Calculated properties

- Pb$_{2}$SSe [R$\bar{3}$m], (0001) in-plane biaxial strain of +3%: PBEsol volume 27.7 Å³ per atom
- HgZnSSe [R3m]: PET-OMAD-S (machine-learned potential) C$_{44}$ 17.92 GPa
- TaNb$_{2}$CN$_{2}$ [Imm2], (001) in-plane biaxial strain of -3%: r²SCAN N(E) within ~0.2 eV of E$_{F}$ 0.236 states/eV per atom, E$_{strain}$ 39.31 meV atom⁻¹, mean in-plane stress (negative in compression) -19.96 GPa
- cubic strontium titanium oxide, uniaxial strain ∥ [001]: -1.5%, transverse dimensions constant: LAK E$_{strain}$ 3.715 meV atom⁻¹, uniaxial stress (+ tensile, − compressive) -5.554 GPa